Computed values

Crystal & Symmetry & System & Method & Remark & Result \\
\hline
Gd3Y13O24 & P1, triclinic & - & DFT (r2SCAN) & the magnetic order is undecided & net spin moment 0.17 μ_B/atom \\
Y3Ir3Zn & Cmcm, orthorhombic & - & DFT (r2SCAN) & - & net spin moment 0.00 μ_B/atom \\
Hf4NiAs & I422 & (332) surface, no spin & DFT (r2SCAN) & - & surface energy 1.98 J/m^2 \\
orthorhombic calcium tin oxide & - & - & AMSET (on r2SCAN's bands) & - & electron mobility in the photodiode 70.0 cm²/(V s); μ_h (photodiode) 3.2 cm²/(V s) \\